La2Pd4Ga3Al3 [P6/mmm, No. 191], biaxial ε∥ = +2%, (10-10) plane by PBE+SOC → density of states N(E) averaged over approximately EF ± 0.4 eV 0.433 states/eV per atom
CoPtNi2Si4 [Pm, No. 6], biaxial ε∥ = -1.2%, (001) plane by r2SCAN → cell length a 5.117 Å, b-axis lattice constant 3.328 Å, c 5.845 Å, ρ 8.070 g/cc, avg. NN distance rNN 2.286 Å, shortest Co–X distance (X in the first shell) 2.276 Å